Simulation summary

| compound | space group | system | method | remark | ΔE_sub [eV] |
|---|---|---|---|---|---|
| ordered Cd0.5Hg0.5S | R3m, No. 160 | P-on-S substitution (P_S) (next to 3 Cd and 1 Hg), 1/14 substitution | LDA | doubtful: it includes the strain energy of another functional's geometry | 2.11 |